DFT results

When SiH4 on pristine β-Mo2N-type tetragonal W2N(001) (coverage 0.68 per nm², reacted: split into SiH (on W) and 3 × H (on W), 3 Si-H bonds opened) is calculated with r2SCAN+rVV10 (remark: this method missed its lab check; the surface is metastable, as it has a lower form), the reactive adsorption energy from the gas (negative if exothermic) is -4.01 eV.

When the reaction CHO2* → CHO* + O* at a full inhibitor layer of HCOOH (bound by HCOOH → CHO2* + ½ H2; 7.4 per nm²) on W(110) (clean surface) (A = 1.48 nm² per cell) is calculated with transition-state theory on rev-vdW-DF2//r2SCAN+rVV10 (remark: r2SCAN+rVV10 missed its lab check on layers' densities and losses; a higher saddle may lie on the way; with estimated vibrations), the common logarithm of the forward-reaction rate coefficient in s⁻¹ at 250 °C is -2.2.

We ran PBE0-D3(BJ)//ωB97X-D3(BJ) on gaseous Ti(MeCp)I3 (name: triiodo(methylcyclopentadienyl)titanium) (remark: not checked against measurements) and found that its IE_v is 8.21 eV, its adiabatic ionization energy (rearranged cation) is 8.19 eV and its adiabatic EA is 2.56 eV.

When 1.56 at.% In-substituted Si (Fd-3m, impurity density 7.7×10²⁰ cm⁻³) (periodically repeated neutral dopants, lattice constants fixed at the undoped r2SCAN values, no SOC) is calculated with LAK on r2SCAN geometries (remark: not checked against measurements), the spectral weight retained by the unfolded band at E_F is 67 %, the relative In weight in the band's Fermi-surface states is 12 % and the projected weight of the undoped band on the atom to be replaced, at the Fermi surface is 1.6 %.

We ran r²SCAN on Ca on Ru's site at the coherent twin boundary on (111) in elemental ruthenium [Fm-3m] and found that its Bader charge of Ca at the site nearest the fault plane is 1.15 e, its nearest-neighbour distance of Ca at the site closest to the fault plane is 2.742 Å, its net atomic charge of Ca from Bader analysis, far from the fault is 1.18 e, its Ca nearest-neighbour distance far from the fault plane is 2.801 Å and its relaxation volume Ω_rel in the bulk-like region distant from the fault is 10.2 Å3.

We ran PBE0-D3(BJ) on gaseous Cu(acac)(PMe3) (acac: acetylacetonato) and found that its total dipole moment is 3.49 D, its orbital energy of the HOMO is -5.52 eV, its computed ΔE_HOMO-LUMO is 5.09 eV, its ZPVE is 595.5 kJ mol⁻¹, its S°_298 is 558 J/(mol K) and its harmonic frequency of the strongest IR band is 1657 1/cm.

We ran DD-PBE0 on HSE06 geometries on the P-H pair (P_Si–H_i) in 4H-carborundum (4H polytype, charge +1, spin 1/2, on the hexagonal site of Si, about C3v symmetry, nucleus: H with 1 C at 1.09 Å and 1 P at 1.75 Å, part of the defect, 1.75 Å from the atom with the most spin) (remark: this charge is never the stable one) and found that its ¹H isotropic hyperfine coupling constant is -9.70 MHz, its axial component b of the ¹H hyperfine tensor (with A∥ = a + 2b) is 13.3 MHz and its spin density integrated over the atom's Voronoi cell is 0.040 electrons.

We ran DD-r2SCAN on a Ru atom occupying a Ga lattice site in gallium monoarsenide (total magnetic moment 1 μB for q = 0 and 2 μB for q = -1) (remark: the spin is unsure; such values missed their lab check) and found that its vertical photoluminescence energy for electron capture at charge 0 is 0.11 eV, its vertical optical ionization energy, electron to the conduction band, initial charge state -1 is 0.42 eV, its E_em^vert (h⁺ capture, initial q = -1) is 0.93 eV and its vertical optical transition energy for hole ionization at q = 0 is 1.24 eV.

We ran r2SCAN + defect scattering theory on a Ni-site vacancy in dinickel silicide [Pnma] (4c nickel site, first neighbor a silicon atom 2.29 Å away) (remark: not checked against measurements) and found that its isotropic average of the dilute-limit defect resistivity per at.% is 10.0 μΩ cm per at.%, its a-axis residual resistivity per atomic percent in the dilute limit is 8.09 μΩ cm per at.%, its b-axis residual resistivity per atomic percent in the dilute limit is 9.63 μΩ cm per at.% and its c-axis residual resistivity per atomic percent in the dilute limit is 12.4 μΩ cm per at.%.

We ran HSE on an interstitial W atom in cubic diamond (carbon) (remark: a lower state may be missing; this method missed its lab check) and found that its highest stable defect charge state is 1 e and its q_min (lowest stable charge state) is -1 e.

When an isolated pair of neutral Sc and Hg atoms (lowest electronic state found, relative to the separate atoms) is calculated with scalar-relativistic ωB97M-V (remark: not checked against measurements), the interaction energy at a separation of 0.7 Å is 731.0 eV, the interaction energy at a separation of 0.8 Å is 434.4 eV, the interaction energy at a separation of 0.9 Å is 268.6 eV, the interaction energy at a separation of 1 Å is 171.8 eV, the interaction energy at a separation of 1.1 Å is 112.5 eV and the interaction energy at a separation of 1.2 Å is 74.95 eV.

We ran harmonic transition-state theory on r2SCAN+rVV10//rev-vdW-DF2 on the reaction Ti(C6H6)* → Ti(cyclo[CCHCHCHCHCH])* + H* on Al-terminated Al3Ti(110) (remark: the same calculation in rev-vdW-DF2 missed its lab check on barriers) and found that its log10 of the rate constant of the forward reaction in s⁻¹ at 200 °C is -5.5, its log10 of the rate constant of the forward reaction in s⁻¹ at 300 °C is -2.3 and its log10 of the rate constant of the forward reaction in s⁻¹ at 400 °C is -0.1.

We ran DD-PBE0 on HSE06 geometries on B on Si's site next to Sn on Si's site in alpha-quartz SiO2 [P3221] (charge 0, spin 1/2, about C1 symmetry, nucleus: O with 1 B at 1.50 Å and 1 Sn at 1.97 Å, with the most spin) (remark: the sign means little, as η is near 1) and found that its ¹⁷O quadrupole coupling constant is 7.61 MHz.

When an m-Hf0.5Zr0.5O2 (001) slab in vacuum (P21/c, 5 cation layers) (bare, with alternating planes of hafnium and zirconium) is calculated with PBEsol on r2SCAN+rVV10 geometries (remark: not checked against measurements), the surface formation energy (mean of both faces) is 1.61 J/m^2, the energy with respect to the bulk monoclinic (P21/c) phase is 536.2 meV per cation, the parent-crystal ΔE vs. bulk monoclinic (P21/c) is 0.1 meV per cation and the abs(E_vac(top face) − E_vac(bottom face)) is 0.05 eV.

When an interstitial Na atom in In3AlAs4 [P-43m] (alloy with an ordered atomic arrangement) is calculated with r2SCAN+rVV10 with HSE06 band edges + a hydrogenic model with r2SCAN's band mass (remark: a lower state may be missing; spin-orbit coupling matters here, and is left out), the donor level (0/+) above E_v is 1.03 eV and the donor level (0/+) below E_c is 0.00 eV.

We ran HSE06 (partly with r2SCAN force constants) + T-matrix and Boltzmann transport on a Mg atom occupying a Ga lattice site in gallium(III) antimonide (-1 charge state, 1 × 10²⁰ defects per cm³, excluding phonon scattering by free carriers) (remark: the same calculation in r2SCAN missed its lab check on dopants that give free carriers; the defect's scattering is probably a little low) and found that its lattice thermal conductivity at 300 K with defect scattering from force-constant changes only is 24.5 W m-1 K-1.